Calculated properties

1. a free-standing (101) film of 6 cation layers cut from tetragonal (P42/nmc) HfO2, indexed on a 3.6 × 3.6 × 5.2 Å cell, bare, doped with 1 Mg for Hf and 1 O vacancy per 45 Å² cell, dopants in the outermost cation layer: one-shot HSE06 on r2SCAN+rVV10 orbitals and geometries (remark: the same calculation in r2SCAN+rVV10 missed its lab check; includes the doped film's leaving its phase; includes the doped film's leaving its phase with the dopants in the middle) segregation energy from the film's middle (negative if favorable) -0.852 eV per Mg